Simulation summary

Tl2UI2Br4 [C2/m] by r2SCAN+U -> formation enthalpy -1.2 eV/atom
ZrRuSi [Pnma] by r²SCAN -> formation enthalpy -1.0 eV/atom